Computed values

Calculations on the Ta₂CN(112̄0) surface [P6̄m2, no. 187] (7.4 Å film) with r²SCAN yield a WF of 4.51 eV.